{"formula": "tetragonal cadmium(II) sulfide", "sg": "I4/m", "xc": "r2SCAN+rVV10", "hole mass (in the ab plane) [m_e]": 2.7, "hole mass (along c) [m_e]": 0.35, "measured": "CdS (wurtzite, P63mc): hole mass 0.7 m_e (in the basal plane, heavy hole), hole mass 0.81 m_e (along c, B valence band)"}
{"formula": "CrO(PO4)", "sg": "P-1", "xc": "r2SCAN+U", "hole mass (at 5° from [1−10]) [m_e]": 5.0, "hole mass (at 7° from [110]) [m_e]": 7.5}
{"formula": "Y2SnSe4", "sg": "C2/m", "xc": "r2SCAN+rVV10", "hole mass (at 4° from the normal to the bc plane) [m_e]": 0.37, "hole mass (at 4° from c) [m_e]": 0.77, "hole mass (along b) [m_e]": 0.92}
{"formula": "tetragonal Rb2WBr2Cl4", "sg": "I4/mmm", "xc": "r2SCAN+U+rVV10", "hole mass (in the ab plane) [m_e]": 7.8, "hole mass (along c) [m_e]": 6.6}
{"formula": "rhombohedral RbV(SO4)2", "sg": "R-3", "xc": "r2SCAN+U", "hole mass (in the ab plane) [m_e]": 4.0}
{"formula": "rhombohedral NaBiSe2", "sg": "R-3m", "xc": "r2SCAN+rVV10", "hole mass (in the ab plane) [m_e]": 0.82, "hole mass (along c) [m_e]": 1.9}
{"formula": "rhombohedral Na4PrPu3S8", "sg": "R-3m", "xc": "DFT-r2SCAN", "hole mass (in the ab plane) [m_e]": 31}
{"formula": "monoclinic RbKFe2Se4", "sg": "C2", "xc": "r2SCAN+rVV10", "hole mass (at 13° from c) [m_e]": 0.64, "hole mass (along b) [m_e]": 1.1, "hole mass (at 13° from the normal to the bc plane) [m_e]": 4.8}
{"formula": "monoclinic BaHgF4", "sg": "C2/c", "xc": "DFT-r2SCAN", "hole mass (along b) [m_e]": 4.4, "hole mass (at 4° from [10−1]) [m_e]": 5.0, "hole mass (at 24° from the normal to the ab plane) [m_e]": 8.3}
{"formula": "monoclinic CsCaMnBr5", "sg": "C2/c", "xc": "r2SCAN+U+rVV10", "hole mass (at 9° from the normal to the bc plane) [m_e]": 5.8, "hole mass (along b) [m_e]": 6.8, "hole mass (at 9° from c) [m_e]": 8.2}
{"formula": "Li2BiSbSe4", "sg": "P2/m", "xc": "DFT-r2SCAN", "hole mass (normal to the bc plane) [m_e]": 0.55, "hole mass (along c) [m_e]": 1.1, "hole mass (along b) [m_e]": 1.2}
{"formula": "tetragonal K2TlCd2F7", "sg": "I4/mmm", "xc": "DFT-r2SCAN", "hole mass (in the ab plane) [m_e]": 1.4}
{"formula": "trigonal Cs3Cd2MnF9", "sg": "P-3m1", "xc": "r2SCAN+U", "hole mass (in the ab plane) [m_e]": 2.4, "hole mass (along c) [m_e]": 5.0}
{"formula": "β-silver(I) iodate", "xc": "r2SCAN+rVV10", "hole mass (along a) [m_e]": 3.4, "hole mass (along b) [m_e]": 5.0, "hole mass (along c) [m_e]": 10}
{"formula": "triclinic BaCa3Si10O6N12", "sg": "P1", "xc": "DFT-r2SCAN", "hole mass (at 16° from the normal to the ac plane) [m_e]": 0.87, "hole mass (along a) [m_e]": 4.4}
{"formula": "orthorhombic CaAgAs", "sg": "Pnma", "xc": "DFT-r2SCAN", "hole mass (along b) [m_e]": 0.068, "hole mass (along c) [m_e]": 0.35, "hole mass (along a) [m_e]": 0.93}
{"formula": "triclinic C14H16S4", "sg": "P-1", "xc": "r2SCAN+rVV10", "hole mass (at 4° from b) [m_e]": 1.2, "hole mass (at 4° from a) [m_e]": 6.0, "hole mass (normal to the ab plane) [m_e]": 48}
{"formula": "trigonal KTbSnCl6", "sg": "P-31c", "xc": "r2SCAN+rVV10", "hole mass (in the ab plane) [m_e]": 17, "hole mass (along c) [m_e]": 34}
{"formula": "rhombohedral Rb3NaMnCl6", "sg": "R-3m", "xc": "r2SCAN+U+rVV10", "hole mass (in the ab plane) [m_e]": 2.2, "hole mass (along c) [m_e]": 3.2}
{"formula": "orthorhombic Mn2O3(OH)", "sg": "Pmc2_1", "xc": "r2SCAN+U", "hole mass (along b) [m_e]": 2.7, "hole mass (along a) [m_e]": 3.0, "hole mass (along c) [m_e]": 27}
{"formula": "Tl3NdTm2Se6", "sg": "C2/m", "xc": "r2SCAN+rVV10", "hole mass (normal to the ab plane) [m_e]": 0.16, "hole mass (along a) [m_e]": 0.44, "hole mass (along b) [m_e]": 0.44}
{"formula": "orthorhombic BiScO4", "sg": "Cmmm", "xc": "DFT-r2SCAN", "hole mass (along a) [m_e]": 1.4, "hole mass (along b) [m_e]": 1.9, "hole mass (along c) [m_e]": 2.2}
{"formula": "orthorhombic La2GeNbN5", "sg": "Cmc2_1", "xc": "DFT-r2SCAN", "hole mass (along b) [m_e]": 0.89, "hole mass (along a) [m_e]": 1.9, "hole mass (along c) [m_e]": 3.3}
{"formula": "triclinic C26H30N2NiO4P2S4", "sg": "P-1", "xc": "r2SCAN+rVV10", "hole mass (at 2° from a) [m_e]": 8.6}
{"formula": "RbLiZrBr6", "sg": "P-31c", "xc": "r2SCAN+rVV10", "hole mass (in the ab plane) [m_e]": 6.2, "hole mass (along c) [m_e]": 35}
{"formula": "orthorhombic CsPuSbO6", "sg": "Imma", "xc": "DFT-r2SCAN", "hole mass (along b) [m_e]": 2.9, "hole mass (along c) [m_e]": 17, "hole mass (along a) [m_e]": 36}
{"formula": "monoclinic NiS6F2", "sg": "C2/m", "xc": "r2SCAN+rVV10", "hole mass (at 23° from the normal to the ab plane) [m_e]": 1.3, "hole mass (along [10−1]) [m_e]": 2.3, "hole mass (along b) [m_e]": 3.1}
{"formula": "tetragonal PbLa2S4", "sg": "I-42d", "xc": "DFT-r2SCAN", "hole mass (in the ab plane) [m_e]": 1.0, "hole mass (along c) [m_e]": 14}
{"formula": "orthorhombic VOI", "sg": "Pmmn", "xc": "r2SCAN+U+rVV10", "hole mass (along b) [m_e]": 0.38, "hole mass (along a) [m_e]": 0.97}
{"formula": "triclinic C10H8N2Se", "sg": "P-1", "xc": "r2SCAN+rVV10", "hole mass (at 17° from b) [m_e]": 2.2, "hole mass (at 25° from a) [m_e]": 5.2, "hole mass (at 4° from the normal to the ab plane) [m_e]": 27}
{"formula": "orthorhombic Mg11Mn2O13", "sg": "Immm", "xc": "r2SCAN+U", "hole mass (along b) [m_e]": 1.1, "hole mass (along a) [m_e]": 4.9}
{"formula": "wolframite-type NaScW2O8", "xc": "DFT-r2SCAN", "hole mass (along c) [m_e]": 2.0, "hole mass (along b) [m_e]": 7.0, "hole mass (along a) [m_e]": 31}